First-principles data

* Pt3Ni2 (space group C2/m): LDA+SOC average DOS within approximately ±0.2 eV of the Fermi level 1.853 states/eV per atom, maximum atom-resolved spin moment 0.365 Bohr magnetons, largest orbital moment magnitude on any atom 0.036 Bohr magnetons
* In5Ga (space group C2/m): PBEsol average DOS within approximately ±0.2 eV of the Fermi level 0.405 states/eV per atom, Drude ħω_p (rms average over x, y and z) 9.704 eV, directionally averaged resistivity–mean free path product 7.827 10⁻¹⁶ Ω m²
* RhNiCuGa (space group F-43m): LDA average DOS within approximately ±0.2 eV of the Fermi level 0.345 states/eV per atom, mean Fermi velocity ⟨vF⟩ 5.081 10⁵ m/s
* Pb4C3Ge (space group I-42m): PBEsol average DOS within approximately ±0.2 eV of the Fermi level 0.095 states/eV per atom, polycrystalline shear modulus in the Voigt-Reuss-Hill approximation 39.94 GPa, aggregate Young's modulus Y (VRH) 101.5 GPa, elastic stiffness constant C11 111.6 GPa, elastic stiffness constant C12 54.72 GPa, elastic stiffness constant C13 56.51 GPa
* PtRhCuAl3 (space group Pmm2): r2SCAN+SOC average DOS within approximately ±0.2 eV of the Fermi level 0.425 states/eV per atom
* Pt2CuAl3 (space group P-3m1): rSCAN average DOS within approximately ±0.2 eV of the Fermi level 0.209 states/eV per atom
* Ge4Si3C (space group Pm), -3.6% biaxial strain in the (100) plane, other dimensions held: HSE06 average DOS within approximately ±0.2 eV of the Fermi level 0.078 states/eV per atom, strain-induced change in total energy 38.25 meV per atom, mean biaxial stress (tension positive) -9.873 GPa
* HfPd6Zn (space group P4/mmm), -0.75% biaxial strain in the (001) plane: r2SCAN average DOS within approximately ±0.2 eV of the Fermi level 0.716 states/eV per atom, strain-induced change in total energy 0.751 meV per atom, mean biaxial stress (tension positive) -1.133 GPa